Simulation summary

Rh contact on Si(001) | DFT-r2SCAN | interface energy -3.94 J/m²